DFT results

- CsRu2As2 in I4/mmm: r²SCAN C33 52.43 GPa, C44 22.92 GPa, Poisson's ratio (Hill) 0.251, longitudinal wave velocity of the polycrystalline aggregate 3.422 km/s, isotropic aggregate V_S 1.974 km/s, Debye temperature from elastic constants 224.9 K
- Pb3Zn2S5 in Cm, Sb substituting for S (site 3 of 5), 1 in 15: LDA (remark: doubtful) total spin moment m_s of the cell 0.267 Bohr magnetons, highest spin moment of any atom 0.041 Bohr magnetons
- Lu2SnCl2 in P-3m1, sheet, 1 layer: rev-vdW-DF2 enthalpy of formation -1.43 eV per atom
- ordered CdS0.5Se0.5 in I212121, neutral S vacancy defect (VS) (site 1 of 2), 32-site supercell, all Δμ = 0 relative to the elemental phases: r2SCAN+rVV10 (remark: doubtful: it includes the strain energy of another functional's geometry) formation energy 3.28 eV